Relaxed structures from a DFT study of these cases:
- an N vacancy with added Cl near the interface of Si3N4 on Si(001)
- an N vacancy near the interface of Si3N4 on Si(001)

They can include metastable forms and reference structures, such as a clean host or a free molecule. Learned potentials proposed many of the starting structures, and made any amorphous part.

A periodic cell (ClH18N71Si163, charge +2), relaxed in r2SCAN:
253
Lattice="11.5491 0 0 0 11.5491 0 0.5542 0.4135 28.1478" pbc="T T T"
N 6.82 3.546 0.011
N 11.359 5.055 0.079
Si 6.552 8.974 0.07
N 6.537 10.661 0.127
H 0.051 6.024 0.258
N 4.009 3.962 0.458
N 4.142 0.258 0.578
Si 9.693 0.458 0.827
Si 9.9 4.56 0.989
Si 9.701 8.46 0.987
Si 2.453 3.491 1.152
Si 5.613 3.812 1.211
Si 2.811 7.735 1.322
Si 2.539 11.542 1.252
Si 5.629 11.436 1.421
Si 5.204 7.838 1.554
Si 9.962 2.371 2.227
Si 2.115 5.679 2.345
Si 9.752 6.386 2.389
Si 5.879 5.81 2.512
Si 9.618 10.196 2.498
Si 5.987 1.932 2.575
Si 2.163 9.641 2.575
Si 2.265 1.824 2.706
Si 5.711 9.685 2.931
Si 8.033 2.155 3.724
Si 0.179 6.05 3.701
Si 0.203 2.14 3.788
Si 7.865 6.035 3.781
Si 0.1 9.868 3.766
Si 3.962 5.764 3.888
Si 7.818 9.829 3.963
Si 4.147 1.925 4.056
Si 3.839 9.719 4.225
Si 0.201 4.097 5.102
Si 7.939 4.062 5.12
Si 0.175 7.909 5.147
Si 0.182 0.208 5.182
Si 7.903 0.256 5.22
Si 4.06 3.917 5.3
Si 3.96 7.683 5.325
Si 7.856 7.865 5.252
Si 4.017 0.109 5.487
Si 9.853 4.028 6.5
Si 9.83 0.151 6.579
Si 2.08 4.008 6.559
Si 6.035 4.009 6.56
Si 2.033 7.817 6.618
Si 5.942 7.809 6.613
Si 9.82 7.825 6.558
Si 2.028 0.177 6.679
Si 6.027 0.163 6.676
Si 9.856 2.115 7.89
Si 9.845 5.897 7.929
Si 9.835 9.745 7.934
Si 2.069 2.123 7.975
Si 6.006 2.119 7.971
Si 2.082 5.897 7.963
Si 5.995 5.895 7.972
Si 2.092 9.742 7.967
Si 5.997 9.735 7.97
Si 4.039 2.112 9.282
Si 7.961 2.105 9.278
Si 11.722 2.106 9.335
Si 0.191 5.88 9.337
Si 4.036 5.908 9.297
Si 7.931 5.871 9.31
Si 0.193 9.712 9.34
Si 4.045 9.742 9.296
Si 7.923 9.714 9.321
Si 7.948 0.163 10.583
Si 0.209 11.686 10.619
Si 4.057 11.697 10.588
Si 4.036 4.006 10.684
Si 7.929 3.971 10.718
Si 11.754 3.999 10.739
Si 0.219 7.777 10.723
Si 4.062 7.813 10.686
Si 7.956 7.77 10.678
Si 6.007 0.174 11.894
Si 5.957 3.933 12.041
Si 6.022 7.745 12.009
Si 2.146 11.7 11.952
Si 9.847 11.655 11.964
Si 2.147 3.996 12.099
Si 9.85 4.011 12.102
Si 2.153 7.788 12.097
Si 9.85 7.77 12.092
Si 6.169 9.779 13.158
Si 9.838 2.011 13.316
Si 2.157 9.806 13.322
Si 9.882 9.751 13.347
Si 2.159 2.02 13.384
Si 5.847 1.988 13.394
Si 6.019 5.818 13.436
Si 2.201 5.871 13.55
Si 9.857 5.895 13.555
Si 4.248 9.797 14.386
Si 7.861 1.962 14.55
Si 11.767 1.991 14.673
Si 7.966 9.715 14.682
Si 11.783 9.817 14.723
Si 3.937 1.909 14.935
Si 4.181 5.776 14.918
Si 7.883 5.811 14.891
Si 11.82 5.95 14.932
Si 4.438 7.968 15.751
Si 7.876 11.685 15.965
Si 7.863 3.712 16.061
Si 11.668 3.842 16.08
Si 7.918 7.826 16.128
Si 4.11 11.326 16.129
Si 0.421 8.003 16.193
Si 11.578 11.718 16.155
Si 4.105 3.826 16.439
Si 2.693 8.615 17.024
H 9.701 9.766 17.2
N 2.907 10.41 17.15
Si 9.766 3.171 17.309
Si 9.87 8.271 17.312
Si 9.642 0.707 17.4
Si 6.06 8.447 17.439
Si 6.065 11.607 17.418
Si 1.928 3.871 17.541
Si 6.176 3.189 17.649
Si 1.616 11.312 17.828
N 6.139 10.037 18.193
N 2.96 7.617 18.443
N 6.246 1.517 18.466
Cl 2.504 1.706 18.478
H 6.423 6.517 18.711
N 5.795 7.317 18.733
H 11.777 7.52 18.723
N 9.732 4.056 18.868
H 6.845 9.978 18.944
N 6.605 4.324 18.954
N 1.287 4.59 19.001
N 3.978 5.197 19.428
Si 4.273 6.921 19.384
Si 1.521 7.654 19.384
Si 9.687 11.124 19.538
Si 9.702 8.67 19.64
Si 8.174 4.091 19.699
Si 11.245 4.264 19.737
N 10.96 9.928 19.681
Si 1.013 10.412 19.96
N 8.514 9.962 20.053
Si 6.358 1.707 20.227
Si 5.304 4.342 20.184
Si 2.425 5.116 20.264
N 1.874 9.055 20.369
N 11.821 2.872 20.624
N 10.069 0.748 20.716
N 7.787 2.635 20.651
N 5.058 2.747 20.707
N 1.747 6.623 20.693
H 9.383 1.518 20.753
H 3.904 10.448 20.91
Si 11.615 1.282 21.005
N 9.179 7.751 21.014
N 8.357 5.07 21.109
N 10.95 5.161 21.231
N 4.183 7.292 21.164
H 5.974 8.647 21.159
N 1.203 11.609 21.261
N 5.938 0.59 21.512
Si 2.631 7.96 21.47
H 6.477 5.828 21.591
Si 8.218 9.19 21.624
N 5.721 5.155 21.653
Si 9.546 6.187 21.707
N 2.981 4.524 21.793
N 6.502 9.228 21.811
N 3.893 10.505 21.93
Si 8.222 3.637 22.039
Si 11.188 3.652 22.07
Si 4.856 1.838 22.175
Si 4.251 5.818 22.21
Si 5.63 10.62 22.34
N 3.134 1.659 22.365
N 9.751 2.908 22.439
Si 2.598 11.569 22.424
H 11.514 8.837 22.481
Si 2.481 3.205 22.811
H 11.102 11.131 22.928
N 11.255 8.011 23.007
N 2.355 8.214 23.063
N 0.783 3.048 23.162
N 8.921 9.566 23.211
N 9.276 6.427 23.439
N 7.916 3.839 23.747
N 5.405 2.07 23.823
Si 9.783 8.114 23.838
N 10.875 11.497 23.846
N 8.196 0.99 23.856
Si 9.059 2.467 23.946
N 4.187 6.023 23.913
Si 1.075 7.492 23.876
N 2.104 10.905 23.955
N 6.015 10.872 24.03
N 1.331 5.846 24.051
Si 9.181 11.107 24.184
H 4.417 7.955 24.25
N 3.048 3.596 24.351
Si 2.646 9.284 24.37
Si 6.56 0.927 24.469
Si 8.356 5.355 24.513
H 0.578 5.373 24.554
Si 2.794 5.272 24.744
N 4.281 8.858 24.696
Si 11.967 2.788 24.829
N 7.017 6.343 24.893
Si 0.758 11.573 24.869
Si 5.464 5.693 25.023
N 10.266 2.532 25.076
Si 4.423 2.842 25.072
N 1.363 8.456 25.305
Si 5.537 9.8 25.316
N 10.071 8.434 25.549
N 1.252 1.535 25.553
N 5.194 4.188 25.777
N 11.93 4.144 25.865
N 8.76 10.865 25.851
N 9.092 4.897 26.025
N 6.555 1.06 26.205
N 11.857 10.729 26.215
N 3.889 1.772 26.312
Si 10.3 3.751 26.26
N 6.958 8.869 26.288
Si 11.64 9.047 26.289
Si 8.791 9.255 26.363
N 2.78 5.388 26.48
Si 6.744 7.11 26.462
N 4.715 10.621 26.529
N 5.163 6.561 26.573
Si 7.98 0.418 27.046
Si 5.009 0.678 27.009
Si 2.276 1.752 26.966
Si 4.409 5.105 27.075
H 4.048 10.07 27.052
Si 1.387 4.615 27.154
H 10.298 3.267 27.636
Si 8.555 5.097 27.698
N 7.775 6.604 27.691
N 9.041 1.339 27.899
N 2.024 3.222 27.935
Si 11.989 11.073 27.891
H 2.991 8.33 28.036
N 2.02 11.912 28.012
H 7.717 2.993 28.107
H 8.365 7.33 28.086
N 8.832 9.024 28.068
N 11.602 9.222 28.056

A periodic cell (ClH18N71Si163, charge +2), relaxed in r2SCAN:
253
Lattice="11.5491 0 0 0 11.5491 0 0.5542 0.4135 28.1478" pbc="T T T"
N 6.851 3.53 0.024
Si 6.569 8.954 0.039
N 11.407 5.025 0.092
N 6.587 10.646 0.149
H 0.049 6.015 0.204
N 4.029 3.937 0.454
N 4.166 0.243 0.583
Si 9.721 0.433 0.821
Si 9.928 4.535 0.958
Si 9.716 8.447 0.973
Si 2.47 3.469 1.125
Si 5.629 3.8 1.202
Si 2.56 11.539 1.238
Si 2.813 7.735 1.314
Si 5.654 11.419 1.412
Si 5.211 7.838 1.535
Si 9.965 2.36 2.235
Si 2.12 5.677 2.337
Si 9.757 6.37 2.383
Si 5.877 5.809 2.5
Si 9.62 10.172 2.511
Si 5.995 1.925 2.577
Si 2.159 9.637 2.576
Si 2.27 1.827 2.708
Si 5.709 9.669 2.933
Si 8.034 2.164 3.726
Si 0.181 6.047 3.688
Si 0.209 2.149 3.786
Si 7.864 6.042 3.766
Si 0.094 9.881 3.762
Si 3.961 5.77 3.879
Si 4.15 1.936 4.048
Si 7.806 9.848 3.963
Si 3.828 9.74 4.217
Si 0.183 4.112 5.112
Si 7.925 4.078 5.119
Si 0.164 7.921 5.141
Si 0.169 0.225 5.186
Si 7.894 0.275 5.223
Si 7.85 7.877 5.244
Si 4.045 3.929 5.3
Si 3.958 7.691 5.316
Si 4.004 0.122 5.487
Si 9.831 4.057 6.507
Si 9.806 7.86 6.548
Si 9.814 0.184 6.58
Si 2.066 4.03 6.559
Si 6.02 4.027 6.553
Si 5.932 7.837 6.601
Si 2.02 7.853 6.603
Si 2.012 0.206 6.676
Si 6.012 0.185 6.669
Si 9.82 2.146 7.899
Si 9.813 5.944 7.928
Si 9.817 9.784 7.928
Si 2.043 2.149 7.976
Si 5.975 2.137 7.964
Si 2.062 5.931 7.951
Si 5.968 5.919 7.953
Si 2.077 9.777 7.961
Si 5.979 9.762 7.962
Si 4.013 2.146 9.278
Si 7.915 2.14 9.281
Si 11.69 2.148 9.329
Si 7.891 5.931 9.3
Si 11.711 5.934 9.323
Si 4.014 5.954 9.276
Si 4.027 9.778 9.286
Si 7.902 9.761 9.31
Si 11.718 9.755 9.329
Si 4.025 0.183 10.582
Si 7.898 0.196 10.591
Si 11.728 0.181 10.61
Si 7.887 4.026 10.689
Si 11.725 4.05 10.719
Si 4.01 4.055 10.657
Si 7.893 7.835 10.673
Si 11.736 7.831 10.711
Si 4.028 7.853 10.667
Si 2.112 0.201 11.945
Si 5.956 0.24 11.912
Si 5.929 4.048 12.018
Si 5.958 7.866 12.026
Si 9.81 11.681 11.953
Si 9.802 4.035 12.069
Si 2.123 4.066 12.067
Si 2.126 7.839 12.076
Si 9.796 7.777 12.057
Si 5.991 9.882 13.247
Si 9.839 2.043 13.297
Si 2.163 2.098 13.342
Si 5.853 2.111 13.349
Si 9.781 9.749 13.298
Si 2.079 9.848 13.306
Si 5.982 5.941 13.419
Si 2.161 5.937 13.526
Si 9.807 5.901 13.521
Si 7.853 2.009 14.529
Si 4.061 10.067 14.543
Si 11.787 1.976 14.639
Si 11.68 9.726 14.65
Si 7.87 9.755 14.661
Si 3.976 2.191 14.869
Si 7.84 5.852 14.882
Si 11.759 5.87 14.889
Si 4.148 6.014 14.889
Si 4.195 8.203 15.846
Si 7.853 11.72 15.939
Si 11.621 11.627 16.015
Si 7.904 3.742 16.054
Si 11.752 3.793 16.095
Si 7.809 7.876 16.112
Si 11.816 7.884 16.141
Si 3.901 11.773 16.208
Si 4.13 4.101 16.367
Si 2.351 8.583 17.156
H 9.69 9.726 17.183
Si 9.701 0.615 17.331
Si 9.818 3.128 17.284
Si 9.772 8.229 17.323
Si 5.929 8.543 17.419
Si 5.985 11.721 17.383
Si 1.86 11.103 17.455
Si 6.182 3.283 17.625
Si 2.048 3.964 17.575
N 6.057 10.142 18.147
N 6.238 1.594 18.428
Cl 2.914 2.299 18.522
N 2.836 7.488 18.457
N 5.703 7.392 18.693
N 9.779 4.018 18.834
H 6.418 6.673 18.756
H 11.699 7.431 18.847
H 6.745 10.083 18.912
N 6.637 4.365 18.953
N 1.289 4.749 18.962
N 1.282 11.608 19.036
Si 4.22 6.906 19.376
N 3.995 5.185 19.454
Si 1.458 7.556 19.491
Si 9.799 11.045 19.492
Si 8.218 4.068 19.666
Si 11.321 4.233 19.692
Si 9.723 8.606 19.662
N 11.018 9.768 19.687
N 8.575 9.944 20.078
Si 6.393 1.707 20.207
Si 5.343 4.344 20.196
Si 1.011 10.321 20.187
Si 0.528 1.112 20.311
Si 2.426 5.092 20.297
N 10.389 0.737 20.448
N 1.942 8.984 20.387
N 0.426 2.807 20.5
N 7.826 2.606 20.59
H 9.769 1.508 20.672
N 5.12 2.748 20.733
N 1.756 6.577 20.822
N 9.208 7.683 21.028
H 3.895 10.4 20.975
N 8.409 5.014 21.096
N 10.992 5.027 21.226
N 4.21 7.266 21.171
H 5.999 8.604 21.185
N 5.974 0.565 21.49
Si 2.674 7.927 21.519
N 1.206 11.503 21.485
H 6.522 5.828 21.601
Si 8.258 9.15 21.628
N 5.772 5.15 21.666
Si 9.613 6.101 21.696
N 3.039 4.48 21.802
N 6.541 9.196 21.816
Si 11.253 3.432 21.96
Si 8.298 3.558 21.987
N 3.937 10.471 21.994
Si 4.892 1.808 22.164
Si 4.286 5.785 22.203
Si 5.668 10.595 22.329
N 3.182 1.622 22.375
N 9.788 2.761 22.37
Si 2.615 11.529 22.486
H 11.549 8.908 22.608
Si 2.513 3.161 22.802
H 11.119 11.474 22.869
N 11.304 8.018 23.033
N 2.405 8.216 23.11
N 0.827 3.039 23.152
N 8.94 9.511 23.236
N 9.342 6.376 23.436
N 7.995 3.788 23.702
N 5.448 2.037 23.824
Si 9.819 8.066 23.836
N 8.233 0.935 23.864
Si 9.118 2.402 23.895
N 4.222 5.992 23.914
Si 1.119 7.482 23.895
N 10.907 11.465 23.869
N 1.379 5.837 24.039
N 6.052 10.841 24.035
N 2.193 10.893 24.067
Si 9.231 11.06 24.18
H 4.451 7.923 24.289
N 3.074 3.561 24.356
H 0.592 5.322 24.418
Si 2.692 9.267 24.423
Si 6.6 0.895 24.46
Si 8.4 5.304 24.476
Si 2.824 5.239 24.727
Si 12.001 2.77 24.795
N 4.318 8.811 24.765
N 7.06 6.298 24.882
Si 0.783 11.543 24.873
Si 5.502 5.652 25.007
N 10.298 2.52 25.05
Si 4.455 2.808 25.053
N 1.4 8.423 25.348
Si 5.575 9.778 25.314
N 1.26 1.518 25.567
N 10.1 8.388 25.567
N 5.233 4.149 25.775
N 11.957 4.122 25.856
N 8.804 10.834 25.864
N 9.109 4.864 26.016
N 6.593 1.032 26.21
Si 10.329 3.728 26.229
N 11.855 10.706 26.226
N 3.919 1.746 26.313
N 6.996 8.838 26.3
Si 11.663 9.018 26.29
Si 6.784 7.071 26.443
Si 8.827 9.223 26.358
N 2.814 5.359 26.474
N 5.208 6.52 26.572
N 4.787 10.589 26.565
Si 2.298 1.732 26.941
Si 5.043 0.659 26.998
H 4.063 10.056 27.027
Si 8.018 11.939 27.033
Si 1.416 4.592 27.129
Si 4.441 5.07 27.054
H 10.31 3.267 27.624
Si 8.579 5.074 27.671
N 7.799 6.579 27.697
N 9.068 1.317 27.91
N 2.047 3.201 27.93
Si 12.015 11.045 27.887
H 2.987 8.326 28.031
N 2.038 11.9 28.014
H 7.724 2.973 28.093
H 8.401 7.306 28.073
N 8.853 8.999 28.074
N 11.63 9.199 28.075

A periodic cell (ClH18N71Si163, charge +2), relaxed in r2SCAN:
253
Lattice="11.5491 0 0 0 11.5491 0 0.5542 0.4135 28.1478" pbc="T T T"
N 6.833 3.532 0.02
N 11.375 5.038 0.082
Si 6.568 8.957 0.069
N 6.558 10.644 0.137
H 0.065 6.007 0.256
N 4.018 3.95 0.466
N 4.154 0.233 0.582
Si 9.711 0.449 0.816
Si 9.913 4.547 0.989
Si 9.722 8.452 0.978
Si 2.461 3.478 1.152
Si 5.622 3.801 1.216
Si 2.812 7.73 1.318
Si 2.548 11.528 1.251
Si 5.641 11.419 1.425
Si 5.206 7.831 1.55
Si 9.967 2.362 2.224
Si 2.113 5.674 2.339
Si 9.759 6.38 2.382
Si 5.878 5.806 2.511
Si 9.627 10.191 2.488
Si 5.988 1.921 2.578
Si 2.163 9.634 2.576
Si 2.263 1.814 2.705
Si 5.712 9.673 2.935
Si 8.034 2.155 3.721
Si 0.178 6.051 3.699
Si 0.201 2.142 3.789
Si 7.866 6.04 3.774
Si 0.099 9.87 3.765
Si 3.956 5.768 3.882
Si 7.821 9.832 3.956
Si 4.142 1.926 4.053
Si 3.835 9.722 4.224
Si 0.185 4.103 5.103
Si 7.929 4.068 5.112
Si 0.165 7.913 5.145
Si 0.172 0.211 5.181
Si 7.895 0.26 5.216
Si 7.85 7.871 5.247
Si 4.04 3.922 5.29
Si 3.947 7.686 5.322
Si 4.004 0.114 5.485
Si 6.013 4.022 6.542
Si 9.833 4.042 6.504
Si 9.818 0.162 6.578
Si 2.063 4.019 6.556
Si 2.02 7.828 6.616
Si 5.93 7.82 6.604
Si 9.808 7.837 6.556
Si 2.014 0.187 6.678
Si 6.014 0.176 6.67
Si 9.832 2.128 7.889
Si 9.815 5.917 7.934
Si 9.814 9.759 7.933
Si 2.044 2.138 7.971
Si 5.975 2.141 7.956
Si 2.057 5.91 7.961
Si 5.968 5.904 7.955
Si 5.975 9.749 7.961
Si 2.071 9.755 7.966
Si 4.011 2.132 9.277
Si 7.923 2.135 9.261
Si 11.698 2.127 9.335
Si 4.014 5.926 9.287
Si 7.888 5.897 9.307
Si 11.714 5.898 9.337
Si 7.894 9.738 9.314
Si 11.72 9.731 9.338
Si 4.024 9.762 9.292
Si 4.021 0.17 10.585
Si 7.882 0.197 10.561
Si 11.725 0.157 10.617
Si 4.014 4.031 10.678
Si 7.919 3.997 10.709
Si 11.733 4.022 10.744
Si 4.028 7.831 10.676
Si 7.887 7.799 10.676
Si 11.729 7.797 10.72
Si 5.957 0.204 11.906
Si 9.78 11.716 11.915
Si 2.114 0.176 11.955
Si 5.947 3.953 12.015
Si 5.958 7.804 12.041
Si 2.129 4.028 12.101
Si 9.832 4.037 12.115
Si 2.123 7.808 12.084
Si 9.787 7.775 12.06
Si 5.994 9.842 13.235
Si 9.695 9.789 13.229
Si 9.827 2.032 13.325
Si 2.057 9.815 13.312
Si 5.841 2.031 13.39
Si 2.15 2.054 13.381
Si 6.023 5.833 13.406
Si 2.182 5.911 13.557
Si 9.847 5.936 13.568
Si 4.063 9.93 14.529
Si 11.578 9.896 14.54
Si 7.848 1.976 14.558
Si 11.769 2.021 14.676
Si 7.86 9.747 14.678
Si 3.946 2.006 14.918
Si 4.197 5.756 14.884
Si 7.864 5.806 14.895
Si 11.815 6.007 14.971
Si 4.628 7.981 15.638
Si 7.818 11.7 15.987
Si 7.875 3.712 16.083
Si 11.707 3.877 16.095
Si 7.881 7.836 16.107
Si 11.712 8.185 16.082
Si 11.578 11.69 16.077
Si 3.891 11.528 16.257
Si 4.104 3.874 16.466
Si 2.963 8.127 17.028
N 1.507 8.963 16.998
Si 9.804 3.179 17.306
H 9.546 9.786 17.252
Si 9.657 0.699 17.371
Si 9.759 8.294 17.35
Si 1.768 10.752 17.382
Si 5.975 11.616 17.44
Si 6.091 8.432 17.48
Si 1.951 3.806 17.592
Si 6.186 3.186 17.668
N 6.08 10.031 18.215
N 6.246 1.504 18.485
Cl 2.349 1.894 18.459
N 3.062 7.346 18.477
H 11.834 7.363 18.644
H 6.52 6.494 18.701
N 5.855 7.264 18.743
N 9.775 4.043 18.878
N 6.64 4.298 18.98
N 1.302 4.655 18.996
H 6.783 10.005 18.968
Si 1.559 7.552 19.344
N 4.036 5.087 19.48
Si 4.381 6.777 19.453
Si 9.791 11.12 19.5
N 11.07 9.919 19.583
Si 8.217 4.066 19.706
Si 11.293 4.288 19.743
Si 9.774 8.68 19.651
Si 1.182 10.351 19.741
N 8.626 9.987 20.09
Si 6.405 1.67 20.249
Si 5.361 4.271 20.237
Si 2.449 5.068 20.288
N 1.98 8.978 20.253
N 10.248 0.759 20.634
N 11.902 2.898 20.629
H 9.576 1.532 20.72
N 7.83 2.608 20.652
N 5.107 2.692 20.746
N 1.778 6.584 20.71
Si 11.82 1.268 20.793
H 3.987 10.398 20.882
N 9.243 7.742 21.009
N 1.386 11.578 21.039
N 8.387 5.053 21.114
N 4.23 7.226 21.18
H 6.037 8.594 21.17
N 10.976 5.138 21.254
Si 2.671 7.922 21.436
N 5.994 0.55 21.534
Si 8.285 9.181 21.629
N 5.759 5.103 21.7
H 6.521 5.768 21.653
Si 9.582 6.167 21.713
N 3.008 4.486 21.821
N 6.567 9.199 21.795
N 3.955 10.453 21.901
Si 8.26 3.614 22.043
Si 11.22 3.608 22.073
Si 4.896 1.791 22.2
Si 4.277 5.761 22.238
Si 5.684 10.577 22.34
Si 2.651 11.525 22.349
N 3.17 1.621 22.376
N 9.777 2.876 22.435
H 11.532 8.831 22.5
Si 2.509 3.163 22.831
H 11.081 11.254 22.869
N 11.278 7.989 23.002
N 2.376 8.201 23.024
N 0.813 3.029 23.175
N 8.955 9.547 23.225
N 9.296 6.411 23.443
N 7.946 3.815 23.749
N 5.436 2.04 23.841
Si 9.812 8.091 23.845
N 10.898 11.488 23.839
N 8.222 0.963 23.864
Si 9.089 2.44 23.944
N 4.205 6.001 23.931
Si 1.107 7.469 23.853
N 2.116 10.884 23.883
N 1.36 5.827 24.049
N 6.049 10.837 24.033
Si 9.214 11.087 24.193
H 4.429 7.928 24.251
Si 2.667 9.271 24.33
N 3.079 3.569 24.366
Si 6.59 0.894 24.477
Si 8.378 5.332 24.515
H 0.596 5.356 24.537
N 4.299 8.842 24.676
Si 11.988 2.767 24.833
Si 2.812 5.245 24.753
Si 0.792 11.556 24.833
N 7.038 6.32 24.899
Si 5.486 5.67 25.035
N 10.287 2.514 25.082
Si 4.453 2.818 25.085
N 1.394 8.443 25.277
Si 5.555 9.772 25.315
N 1.284 1.512 25.543
N 10.099 8.413 25.553
N 5.219 4.167 25.793
N 11.951 4.125 25.865
N 8.795 10.845 25.861
N 9.11 4.879 26.03
N 6.575 1.026 26.211
N 11.902 10.711 26.187
N 3.914 1.748 26.321
Si 10.32 3.735 26.262
N 6.979 8.849 26.29
Si 11.673 9.031 26.27
Si 8.817 9.233 26.365
N 2.797 5.372 26.487
Si 6.765 7.091 26.466
N 4.733 10.593 26.53
N 5.183 6.544 26.58
Si 5.027 0.648 27.013
Si 2.297 1.733 26.961
H 4.045 10.048 27.033
Si 8.001 0.397 27.052
Si 4.425 5.089 27.082
Si 1.403 4.597 27.155
H 10.323 3.257 27.641
Si 8.57 5.078 27.701
N 7.792 6.586 27.699
N 9.052 1.334 27.899
N 2.04 3.203 27.933
Si 12.006 11.063 27.866
H 2.992 8.331 28.033
N 11.617 9.219 28.039
N 2.036 11.896 28.007
H 7.727 2.979 28.116
H 8.384 7.311 28.093
N 8.848 9.004 28.069
